DFT results

Q: What does r2SCAN+U shifted to the HSE06 gap give for KFeTeO6 (P312)?
A: The refractive index at 589 nm (across c) is 2.54 and the refractive index at 589 nm (along c) is 2.11.

Task: estimate the r2SCAN shifted to the HSE06 gap result for Ag$_{2}$MgSnS$_{4}$ (P$\bar{4}$2m).
Answer: refractive index at 589 nm (across c) 2.49 and refractive index at 589 nm (along c) 2.78

Task: estimate the r2SCAN+rVV10 shifted to the HSE06 gap result for Cs$_{2}$ScI$_{5}$ (I4mm).
Answer: refractive index at 589 nm (across c) 1.96 and refractive index at 589 nm (along c) 1.93

Task: estimate the r2SCAN shifted to the HSE06 gap result for Mn$_{2}$AlCr$_{3}$Se$_{8}$ (R$\bar{3}$m).
Answer: refractive index at 589 nm (across c) 3.62 and refractive index at 589 nm (along c) 3.63

Task: estimate the r2SCAN+U shifted to the HSE06 gap result for Bi3CrO7 (C2221).
Answer: refractive index at 589 nm (along a) 1.71, refractive index at 589 nm (along b) 1.67 and refractive index at 589 nm (along c) 1.58

Task: estimate the r2SCAN+rVV10 shifted to the HSE06 gap result for K$_{3}$La$_{3}$TiS$_{8}$ (R$\bar{3}$m).
Answer: refractive index at 589 nm (across c) 2.60 and refractive index at 589 nm (along c) 2.27

Task: estimate the r2SCAN+rVV10 shifted to the HSE06 gap result for C$_{10}$H$_{23}$NOZn (P$\bar{1}$).
Answer: refractive index at 589 nm (at 30° from a) 1.60, refractive index at 589 nm (at 22° from b) 1.61 and refractive index at 589 nm (at 46° from c) 1.62

Task: estimate the r2SCAN+rVV10 shifted to the HSE06 gap result for C17H16O (P21).
Answer: refractive index at 589 nm (along b) 1.76, refractive index at 589 nm (perpendicular to the bc plane) 1.78 and refractive index at 589 nm (along c) 2.07